When In6AsP5 (space group P31m) (+3% shear strain between [11-20] and [1-100]) is calculated with HSE06, the computed E_g^dir is 1.188 eV, the strain energy per atom is 2.500 meV atom⁻¹ and the shear stress τ is 1.025 GPa.
We ran r2SCAN+SOC on Ga4AlBP4Sb2 (space group Cm) and found that its computed E_g^dir is 1.187 eV.